Calculated properties

## C7H7BrSe in Pna2_1, no. 33
r2SCAN+rVV10 shifted to the HSE06 gap results
refractive index at long wavelengths: 1.87
electronic permittivity: 3.50
refractive index at 589 nm: 1.93
birefringence at long wavelengths: 0.392
birefringence at 589 nm: 0.452
Abbe number: 19

## CsK3Cd2H8 in P-3m1, no. 164
r2SCAN shifted to the HSE06 gap results
refractive index at long wavelengths: 1.68
electronic permittivity: 2.82
refractive index at 589 nm: 1.73
birefringence at long wavelengths: 0.029
birefringence at 589 nm: 0.039
Abbe number: 18

## LaAtCl2 in P2_1/m, no. 11
r2SCAN+rVV10 shifted to the HSE06 gap results
refractive index at long wavelengths: 2.15
electronic permittivity: 4.60
refractive index at 589 nm: 2.23
birefringence at long wavelengths: 0.088
birefringence at 589 nm: 0.108
Abbe number: 19

## Na2CeMgS4 in P2/m, no. 10
r2SCAN shifted to the HSE06 gap results
refractive index at long wavelengths: 2.32
electronic permittivity: 5.37
refractive index at 589 nm: 2.57
birefringence at long wavelengths: 0.234
birefringence at 589 nm: 0.357
onset of direct absorption at 1 per μm: 2.42 eV

## SrHgTc2O8 in P-3m1, no. 164
r2SCAN+rVV10 shifted to the HSE06 gap results
refractive index at long wavelengths: 2.00
electronic permittivity: 3.99
refractive index at 589 nm: 2.19
birefringence at long wavelengths: 0.044
birefringence at 589 nm: 0.160
onset of direct absorption at 1 per μm: 2.38 eV

## Cd4Al6PoO12 in I-43m
r2SCAN shifted to the HSE06 gap results
refractive index at long wavelengths: 1.85
electronic permittivity: 3.42
refractive index at 589 nm: 1.91
Abbe number: 16
onset of direct absorption at 1 per μm: 3.35 eV
theoretical onset above band gap: 0.03 eV

## CaMnTi(PO4)3 in Cc, no. 9
r2SCAN+U shifted to the HSE06 gap results
refractive index at long wavelengths: 1.79
electronic permittivity: 3.19
refractive index at 589 nm: 1.85
birefringence at long wavelengths: 0.046
birefringence at 589 nm: 0.052
onset of direct absorption at 1 per μm: 2.76 eV

## CoMn2O6 in P-31m, no. 162
r2SCAN+U+rVV10 shifted to the HSE06 gap results
refractive index at long wavelengths: 2.61
electronic permittivity: 6.82
refractive index at 589 nm: 2.84
birefringence at long wavelengths: 0.565
birefringence at 589 nm: 0.671
Abbe number: 7.8